Computed values

Crystal	Symmetry	Case	Theory	Remark	Formation energy [eV atom⁻¹]	measured
Pb4SnS5	Immm	-	DFT (LDA)	-	-0.60	-
C40 NbSi2	P6222	-	RPBE	doubtful: it includes the strain energy of another functional's geometry	-0.53	formation enthalpy = -138.2 kJ/mol
Si3GeSn2	Imm2	-	PET-OMAD-S (machine-learned potential)	-	0.11	-
PdCoOSe	R3m	-	DFT (LDA)	doubtful: it includes the strain energy of another functional's geometry	-0.40	-
CoNiAl	P3m1	-	MACE-MPA-0 (machine-learned potential)	-	-0.16	-
Al2PAs	Pm	-	DFT (LDA)	doubtful: it includes the strain energy of another functional's geometry	-0.53	-
Cd4ZnSe3S2	Cm	-	MS2	doubtful: it includes the strain energy of another functional's geometry	-0.59	-
Mg2Zn3CdO6	Cm	-	DFT-PBEsol	-	-1.80	-
Ba2ScTaS6	R-3	-	DFT-PBE	-	-1.71	-
AgGaO2	P3m1	-	DFT-PBE	doubtful: it includes the strain energy of another functional's geometry	-0.85	-
Lu2Si4TaNbO16	P-4m2	-	DFT-PBE	-	-2.94	-
Hf2Zr3S10	C2/m	ultrathin sheet, thickness 1 layer	r²SCAN+D3(BJ)	-	-1.81	-
Li2AgBr3	C2/m	-	DFT-PBE	-	-1.19	-
Ga3P2As	I-4m2	-	PET-MAD-S 1.6 (machine-learned potential)	-	-0.49	-
Pt4GeSi	C2/m	-	DFT-PBE	doubtful: it includes the strain energy of another functional's geometry	-0.45	-
HfSSe	P3m1	-	DFT (LDA)	-	-1.52	-
Zr2Ti2S5Se3	-	ultrathin sheet	SevenNet-0 (machine-learned potential)	-	-1.32	-
HfV2C3	Immm	-	DFT-PBEsol	-	-0.53	-
Ge4STe2Se	-	ultrathin sheet	DFT (LDA)	-	-0.05	-
HfTi3	P4/mmm	-	DFT-PBE	-	0.09	-
HfZr2CN2	Immm	-	revPBE	doubtful: it includes the strain energy of another functional's geometry	-1.43	-
GeSi2N4	Fd-3m	-	SCAN	-	-0.86	-
Rb4Au7Sn2	R-3m	-	PBEsol+D3(BJ)	doubtful: it includes the strain energy of another functional's geometry	-0.21	-
Ga2Al2GeO8	C2/m	-	DFT-PBEsol	-	-2.39	-